Calculated properties

[r2SCAN, from the optical spectrum] hexagonal TcRu2RhB6 (P-6m2, #187), wavelength: 633, thickness: 10: free-carrier plasma energy = 3.85 eV
[r2SCAN, from the optical spectrum] cubic Li2MgSb (Fm-3m, #225): free-carrier plasma energy = 6.01 eV